compound & symmetry & system & functional & density of electronic states g(E) within roughly 0.4 eV on either side of the Fermi level [states/eV per atom] \\
\hline
HfZrMoRh & P4mm & neutral Hf vacancy, 32-atom cell & BEEF-vdW & 0.839 \\